Calculated properties

compound; symmetry; system; functional; length of lattice vector a [Å]; b-axis length [Å]; unit-cell edge length c [Å]; average nearest-neighbor distance at the 7-coordinate dopant site [Å]; change in average atomic volume [%]
orthorhombic Ti3NiSi4; Pmc2_1, orthorhombic; Ta_Ti (site 3 of 3), with 8.33% tantalum; GGA-PBE; 3.654; 9.623; 6.549; 2.664; 0.172